{"formula": "MgCdS2", "sg": "I-42d", "xc": "r2SCAN", "conduction-band effective mass [m₀]": 0.25}
{"formula": "Ba3Cr2S6", "sg": "R-3c", "xc": "r2SCAN", "bulk modulus B [GPa]": 58}
{"formula": "C12H22CaO14", "sg": "C2", "xc": "r2SCAN+rVV10 shifted to the HSE06 gap", "direct absorption onset at α = 1 μm⁻¹ [eV]": 6.76, "calculated absorption threshold measured from the band-gap energy [eV]": 0.15, "direct absorption onset at α = 10 μm⁻¹ [eV]": 7.67, "direct absorption coefficient at 589 nm [per μm]": 0.00, "ideal PCE at 0.5 μm absorber thickness (direct transitions only) [%]": 0.0}
{"formula": "VNi5Zn2", "sg": "I4/mmm", "xc": "r2SCAN", "enthalpy of formation [eV per atom]": -0.2}